DFT results

r²SCAN with spin–orbit coupling + Boltzmann transport with a constant mean free path predicts that rock-salt SnP (r2SCAN structure) (remark: not checked against measurements) has a transverse orbital magnetoresistance Δρ/ρ at Bλ = 100 T nm (averaged over three axes) of 0.18 %, a transverse orbital magnetoresistance Δρ/ρ at Bλ = 1000 T nm (averaged over three axes) of 7.9 %, a relative resistivity change from orbital motion in a longitudinal magnetic field, averaged over three axes at Bℓ = 100 T nm of 0.048 % and a relative resistivity change from orbital motion in a longitudinal magnetic field, averaged over three axes at Bℓ = 1000 T nm of 3.0 %.
HSE06 + Boltzmann transport with a constant mean free path gives ReGa3 (P42/mnm, no. 136) (r2SCAN structure) (remark: not checked against measurements) a transverse orbital magnetoresistance Δρ/ρ at Bλ = 100 T nm (averaged over three axes) of 1.8 %, a transverse orbital magnetoresistance Δρ/ρ at Bλ = 1000 T nm (averaged over three axes) of 49 %, a relative resistivity change from orbital motion in a longitudinal magnetic field, averaged over three axes at Bℓ = 100 T nm of 0.98 % and a relative resistivity change from orbital motion in a longitudinal magnetic field, averaged over three axes at Bℓ = 1000 T nm of 24 %.
LAK + Boltzmann transport with a constant mean free path gives ZrRu3C (Pm-3m, no. 221) (r2SCAN structure) (remark: not checked against measurements) a transverse orbital magnetoresistance Δρ/ρ at Bλ = 100 T nm (averaged over three axes) of 0.37 %, a transverse orbital magnetoresistance Δρ/ρ at Bλ = 1000 T nm (averaged over three axes) of 24 %, a relative resistivity change from orbital motion in a longitudinal magnetic field, averaged over three axes at Bℓ = 100 T nm of 0.025 % and a relative resistivity change from orbital motion in a longitudinal magnetic field, averaged over three axes at Bℓ = 1000 T nm of 0.81 %.
HSE06 + Boltzmann transport with a constant mean free path predicts that ZrAu3 (Pmmn) (r2SCAN structure, axes a < c < b) (remark: not checked against measurements) has a transverse orbital magnetoresistance Δρ/ρ at Bλ = 100 T nm (averaged over three axes) of 1.8 %, a transverse orbital magnetoresistance Δρ/ρ at Bλ = 1000 T nm (averaged over three axes) of 39 %, a relative resistivity change from orbital motion in a longitudinal magnetic field, averaged over three axes at Bℓ = 100 T nm of 1.0 % and a relative resistivity change from orbital motion in a longitudinal magnetic field, averaged over three axes at Bℓ = 1000 T nm of 16 %.
r²SCAN + Boltzmann transport with a constant mean free path predicts that Ti4P3 (I-43d, no. 220) (r2SCAN structure) (remark: not checked against measurements) has a transverse orbital magnetoresistance Δρ/ρ at Bλ = 100 T nm (averaged over three axes) of 1.8 %, a transverse orbital magnetoresistance Δρ/ρ at Bλ = 1000 T nm (averaged over three axes) of 37 %, a relative resistivity change from orbital motion in a longitudinal magnetic field, averaged over three axes at Bℓ = 100 T nm of 1.0 % and a relative resistivity change from orbital motion in a longitudinal magnetic field, averaged over three axes at Bℓ = 1000 T nm of 23 %.
PBEsol + Boltzmann transport with a constant mean free path gives ScNi4Sn (F-43m, no. 216) (r2SCAN structure) (remark: not checked against measurements) a transverse orbital magnetoresistance Δρ/ρ at Bλ = 100 T nm (averaged over three axes) of 2.3 %, a transverse orbital magnetoresistance Δρ/ρ at Bλ = 1000 T nm (averaged over three axes) of 44 %, a relative resistivity change from orbital motion in a longitudinal magnetic field, averaged over three axes at Bℓ = 100 T nm of 1.4 % and a relative resistivity change from orbital motion in a longitudinal magnetic field, averaged over three axes at Bℓ = 1000 T nm of 22 %.
r²SCAN with spin–orbit coupling + Boltzmann transport with a constant mean free path predicts that RuAl2 (I4/mmm, no. 139) (r2SCAN structure) (remark: not checked against measurements; its Fermi surface is small, so slight doping could change this greatly; it has a gap, or nearly one, in some functional, so may be no metal) has a transverse orbital magnetoresistance Δρ/ρ at Bλ = 100 T nm (averaged over three axes) of 4.1 %, a transverse orbital magnetoresistance Δρ/ρ at Bλ = 1000 T nm (averaged over three axes) of 280 %, a relative resistivity change from orbital motion in a longitudinal magnetic field, averaged over three axes at Bℓ = 100 T nm of 0.25 % and a relative resistivity change from orbital motion in a longitudinal magnetic field, averaged over three axes at Bℓ = 1000 T nm of 3.9 %.
r²SCAN with spin–orbit coupling + Boltzmann transport with a constant mean free path gives LiSr2Ge3 (Pnnm, no. 58) (r2SCAN structure, axes c < a < b) (remark: not checked against measurements) a transverse orbital magnetoresistance Δρ/ρ at Bλ = 100 T nm (averaged over three axes) of 3.7 %, a transverse orbital magnetoresistance Δρ/ρ at Bλ = 1000 T nm (averaged over three axes) of 130 %, a relative resistivity change from orbital motion in a longitudinal magnetic field, averaged over three axes at Bℓ = 100 T nm of 0.86 % and a relative resistivity change from orbital motion in a longitudinal magnetic field, averaged over three axes at Bℓ = 1000 T nm of 9.2 %.
PBEsol + Boltzmann transport with a constant mean free path gives Li2AuGe (F-43m) (r2SCAN structure) (remark: not checked against measurements) a transverse orbital magnetoresistance Δρ/ρ at Bλ = 100 T nm (averaged over three axes) of 0.67 %, a transverse orbital magnetoresistance Δρ/ρ at Bλ = 1000 T nm (averaged over three axes) of 21 %, a relative resistivity change from orbital motion in a longitudinal magnetic field, averaged over three axes at Bℓ = 100 T nm of 0.76 % and a relative resistivity change from orbital motion in a longitudinal magnetic field, averaged over three axes at Bℓ = 1000 T nm of 18 %.
LAK + Boltzmann transport with a constant mean free path predicts that Pd3Tl2S2 (R-3m) (r2SCAN structure) (remark: not checked against measurements) has a transverse orbital magnetoresistance Δρ/ρ at Bλ = 100 T nm (averaged over three axes) of 3.1 %, a transverse orbital magnetoresistance Δρ/ρ at Bλ = 1000 T nm (averaged over three axes) of 88 %, a relative resistivity change from orbital motion in a longitudinal magnetic field, averaged over three axes at Bℓ = 100 T nm of 1.8 % and a relative resistivity change from orbital motion in a longitudinal magnetic field, averaged over three axes at Bℓ = 1000 T nm of 42 %.
HSE06 + Boltzmann transport with a constant mean free path predicts that filled β-Mn-type Mo3Pt2N (r2SCAN structure) (remark: not checked against measurements) has a transverse orbital magnetoresistance Δρ/ρ at Bλ = 100 T nm (averaged over three axes) of 3.2 %, a transverse orbital magnetoresistance Δρ/ρ at Bλ = 1000 T nm (averaged over three axes) of 120 %, a relative resistivity change from orbital motion in a longitudinal magnetic field, averaged over three axes at Bℓ = 100 T nm of 1.0 % and a relative resistivity change from orbital motion in a longitudinal magnetic field, averaged over three axes at Bℓ = 1000 T nm of 14 %.
LAK + Boltzmann transport with a constant mean free path gives hexagonal BaZrSe3 (r2SCAN structure) (remark: not checked against measurements; without dispersion, so weakly bound layers or chains may lie too far apart; its Fermi surface is small, so slight doping could change this greatly; it has a gap, or nearly one, in some functional, so may be no metal) a transverse orbital magnetoresistance Δρ/ρ at Bλ = 100 T nm (averaged over three axes) of 6.5 %, a transverse orbital magnetoresistance Δρ/ρ at Bλ = 1000 T nm (averaged over three axes) of 390 %, a relative resistivity change from orbital motion in a longitudinal magnetic field, averaged over three axes at Bℓ = 100 T nm of 0.23 % and a relative resistivity change from orbital motion in a longitudinal magnetic field, averaged over three axes at Bℓ = 1000 T nm of 0.81 %.
HSE06 + Boltzmann transport with a constant mean free path predicts that Ta2OsB2 (P4/mnc) (r2SCAN structure) (remark: not checked against measurements) has a transverse orbital magnetoresistance Δρ/ρ at Bλ = 100 T nm (averaged over three axes) of 4.0 %, a transverse orbital magnetoresistance Δρ/ρ at Bλ = 1000 T nm (averaged over three axes) of 86 %, a relative resistivity change from orbital motion in a longitudinal magnetic field, averaged over three axes at Bℓ = 100 T nm of 2.3 % and a relative resistivity change from orbital motion in a longitudinal magnetic field, averaged over three axes at Bℓ = 1000 T nm of 35 %.
r²SCAN + Boltzmann transport with a constant mean free path predicts that AuCu3-type MgPd3 (r2SCAN structure) (remark: not checked against measurements) has a transverse orbital magnetoresistance Δρ/ρ at Bλ = 100 T nm (averaged over three axes) of 2.0 %, a transverse orbital magnetoresistance Δρ/ρ at Bλ = 1000 T nm (averaged over three axes) of 45 %, a relative resistivity change from orbital motion in a longitudinal magnetic field, averaged over three axes at Bℓ = 100 T nm of 0.62 % and a relative resistivity change from orbital motion in a longitudinal magnetic field, averaged over three axes at Bℓ = 1000 T nm of 11 %.
PBEsol + Boltzmann transport with a constant mean free path predicts that Sc2MgGa2 (P4/mbm, no. 127) (r2SCAN structure) (remark: not checked against measurements) has a transverse orbital magnetoresistance Δρ/ρ at Bλ = 100 T nm (averaged over three axes) of 2.3 %, a transverse orbital magnetoresistance Δρ/ρ at Bλ = 1000 T nm (averaged over three axes) of 46 %, a relative resistivity change from orbital motion in a longitudinal magnetic field, averaged over three axes at Bℓ = 100 T nm of 1.4 % and a relative resistivity change from orbital motion in a longitudinal magnetic field, averaged over three axes at Bℓ = 1000 T nm of 24 %.
HSE06 + Boltzmann transport with a constant mean free path predicts that Ca3Cu2Al7 (R-3m) (r2SCAN structure) (remark: not checked against measurements) has a transverse orbital magnetoresistance Δρ/ρ at Bλ = 100 T nm (averaged over three axes) of 2.5 %, a transverse orbital magnetoresistance Δρ/ρ at Bλ = 1000 T nm (averaged over three axes) of 55 %, a relative resistivity change from orbital motion in a longitudinal magnetic field, averaged over three axes at Bℓ = 100 T nm of 1.0 % and a relative resistivity change from orbital motion in a longitudinal magnetic field, averaged over three axes at Bℓ = 1000 T nm of 18 %.
PBEsol + Boltzmann transport with a constant mean free path predicts that RhGe4 (P3121) (r2SCAN structure) (remark: not checked against measurements) has a transverse orbital magnetoresistance Δρ/ρ at Bλ = 100 T nm (averaged over three axes) of 2.1 %, a transverse orbital magnetoresistance Δρ/ρ at Bλ = 1000 T nm (averaged over three axes) of 73 %, a relative resistivity change from orbital motion in a longitudinal magnetic field, averaged over three axes at Bℓ = 100 T nm of 1.3 % and a relative resistivity change from orbital motion in a longitudinal magnetic field, averaged over three axes at Bℓ = 1000 T nm of 40 %.
r²SCAN with spin–orbit coupling + Boltzmann transport with a constant mean free path predicts that LaPdAs (P63/mmc, no. 194) (r2SCAN structure) (remark: not checked against measurements) has a transverse orbital magnetoresistance Δρ/ρ at Bλ = 100 T nm (averaged over three axes) of 2.1 %, a transverse orbital magnetoresistance Δρ/ρ at Bλ = 1000 T nm (averaged over three axes) of 140 %, a relative resistivity change from orbital motion in a longitudinal magnetic field, averaged over three axes at Bℓ = 100 T nm of 0.052 % and a relative resistivity change from orbital motion in a longitudinal magnetic field, averaged over three axes at Bℓ = 1000 T nm of 0.98 %.
r²SCAN + Boltzmann transport with a constant mean free path gives KAu4Sn6 (Fddd) (r2SCAN structure, axes a < b < c) (remark: not checked against measurements) a transverse orbital magnetoresistance Δρ/ρ at Bλ = 100 T nm (averaged over three axes) of 7.3 %, a transverse orbital magnetoresistance Δρ/ρ at Bλ = 1000 T nm (averaged over three axes) of 130 %, a relative resistivity change from orbital motion in a longitudinal magnetic field, averaged over three axes at Bℓ = 100 T nm of 3.9 % and a relative resistivity change from orbital motion in a longitudinal magnetic field, averaged over three axes at Bℓ = 1000 T nm of 38 %.
PBEsol + Boltzmann transport with a constant mean free path predicts that LiRh2Ge (Fm-3m, no. 225) (r2SCAN structure) (remark: not checked against measurements) has a transverse orbital magnetoresistance Δρ/ρ at Bλ = 100 T nm (averaged over three axes) of 0.31 %, a transverse orbital magnetoresistance Δρ/ρ at Bλ = 1000 T nm (averaged over three axes) of 15 %, a relative resistivity change from orbital motion in a longitudinal magnetic field, averaged over three axes at Bℓ = 100 T nm of 0.083 % and a relative resistivity change from orbital motion in a longitudinal magnetic field, averaged over three axes at Bℓ = 1000 T nm of 2.3 %.
r²SCAN + Boltzmann transport with a constant mean free path predicts that Lu2Ni3Si5 (Ibam, no. 72) (r2SCAN structure, axes c < a < b) (remark: not checked against measurements) has a transverse orbital magnetoresistance Δρ/ρ at Bλ = 100 T nm (averaged over three axes) of 4.5 %, a transverse orbital magnetoresistance Δρ/ρ at Bλ = 1000 T nm (averaged over three axes) of 99 %, a relative resistivity change from orbital motion in a longitudinal magnetic field, averaged over three axes at Bℓ = 100 T nm of 2.1 % and a relative resistivity change from orbital motion in a longitudinal magnetic field, averaged over three axes at Bℓ = 1000 T nm of 34 %.
LAK + Boltzmann transport with a constant mean free path gives LaAuIn (P-62m, no. 189) (r2SCAN structure) (remark: not checked against measurements) a transverse orbital magnetoresistance Δρ/ρ at Bλ = 100 T nm (averaged over three axes) of 0.60 %, a transverse orbital magnetoresistance Δρ/ρ at Bλ = 1000 T nm (averaged over three axes) of 27 %, a relative resistivity change from orbital motion in a longitudinal magnetic field, averaged over three axes at Bℓ = 100 T nm of 0.20 % and a relative resistivity change from orbital motion in a longitudinal magnetic field, averaged over three axes at Bℓ = 1000 T nm of 7.9 %.
r²SCAN + Boltzmann transport with a constant mean free path gives Ca3Ga5 (Cmcm, no. 63) (r2SCAN structure, axes a < b < c) (remark: not checked against measurements) a transverse orbital magnetoresistance Δρ/ρ at Bλ = 100 T nm (averaged over three axes) of 1.8 %, a transverse orbital magnetoresistance Δρ/ρ at Bλ = 1000 T nm (averaged over three axes) of 57 %, a relative resistivity change from orbital motion in a longitudinal magnetic field, averaged over three axes at Bℓ = 100 T nm of 0.68 % and a relative resistivity change from orbital motion in a longitudinal magnetic field, averaged over three axes at Bℓ = 1000 T nm of 12 %.
r²SCAN with spin–orbit coupling + Boltzmann transport with a constant mean free path gives Zr5AlPb3 (P63/mcm, no. 193) (r2SCAN structure) (remark: not checked against measurements) a transverse orbital magnetoresistance Δρ/ρ at Bλ = 100 T nm (averaged over three axes) of 4.0 %, a transverse orbital magnetoresistance Δρ/ρ at Bλ = 1000 T nm (averaged over three axes) of 77 %, a relative resistivity change from orbital motion in a longitudinal magnetic field, averaged over three axes at Bℓ = 100 T nm of 1.4 % and a relative resistivity change from orbital motion in a longitudinal magnetic field, averaged over three axes at Bℓ = 1000 T nm of 23 %.
PBEsol + Boltzmann transport with a constant mean free path predicts that LuNiB4 (Pbam, no. 55) (r2SCAN structure, axes c < a < b) (remark: not checked against measurements) has a transverse orbital magnetoresistance Δρ/ρ at Bλ = 100 T nm (averaged over three axes) of 2.1 %, a transverse orbital magnetoresistance Δρ/ρ at Bλ = 1000 T nm (averaged over three axes) of 56 %, a relative resistivity change from orbital motion in a longitudinal magnetic field, averaged over three axes at Bℓ = 100 T nm of 1.2 % and a relative resistivity change from orbital motion in a longitudinal magnetic field, averaged over three axes at Bℓ = 1000 T nm of 22 %.
PBEsol + Boltzmann transport with a constant mean free path gives D022 Al3Ti (r2SCAN structure) (remark: not checked against measurements) a transverse orbital magnetoresistance Δρ/ρ at Bλ = 100 T nm (averaged over three axes) of 0.55 %, a transverse orbital magnetoresistance Δρ/ρ at Bλ = 1000 T nm (averaged over three axes) of 22 %, a relative resistivity change from orbital motion in a longitudinal magnetic field, averaged over three axes at Bℓ = 100 T nm of 0.23 % and a relative resistivity change from orbital motion in a longitudinal magnetic field, averaged over three axes at Bℓ = 1000 T nm of 8.6 %.
r²SCAN + Boltzmann transport with a constant mean free path gives ZrPtSi (Pnma, no. 62) (r2SCAN structure, axes b < a < c) (remark: not checked against measurements) a transverse orbital magnetoresistance Δρ/ρ at Bλ = 100 T nm (averaged over three axes) of 4.1 %, a transverse orbital magnetoresistance Δρ/ρ at Bλ = 1000 T nm (averaged over three axes) of 150 %, a relative resistivity change from orbital motion in a longitudinal magnetic field, averaged over three axes at Bℓ = 100 T nm of 1.1 % and a relative resistivity change from orbital motion in a longitudinal magnetic field, averaged over three axes at Bℓ = 1000 T nm of 17 %.